Computed values

We ran GLLB-SC on tetragonal MgBeGe2P4 in I-4, No. 82 (remark: doubtful) and found that its electron effective mass is 0.48 electron masses.
We ran GLLB-SC on PbS in P63mc (+2% biaxial strain in the (0001) plane, other dimensions held) and found that its electron effective mass is 0.28 electron masses. Measurements on unstrained PbS (halite, Fm-3m) find an electron mass of 0.16 m_e (density-of-states).
We ran PBEsol on rhombohedral InAl4PAs4 in R3m, No. 160 and found that its electron effective mass is 0.34 electron masses.
We ran r2SCAN on tetragonal AgAlTiO4 in I-4, No. 82 and found that its electron effective mass is 0.99 electron masses.